4H-silicon carbide, C–O complex (C_{i}–O_{i}), 4H polytype, charge state +1, point group Cs
functional: DFT (r2SCAN)
⟨d(C–C)⟩ over 2 C neighbors of the defect C: 1.456 Å
O-C bond distance at the defect site: 1.470 Å
net μ_spin: 1 μB